Calculated properties

| Compound | Space group | Case | Theory | Remark | E_form [eV] |
|---|---|---|---|---|---|
| HgSeTe₇Zn₇ | No. 6 | neutral antisite mercury on the zinc sublattice (site 2 of 7), supercell size: 32 atoms, reference: pure elements | DFT-HSE06 | doubtful: it includes the strain energy of another functional's geometry | 0.87 |
| InGa5PAs5 | Pm | neutral Ga vacancy (site 3 of 5), 24-atom cell, from the pure elements | rev-vdW-DF2 | doubtful: it includes the strain energy of another functional's geometry | 2.87 |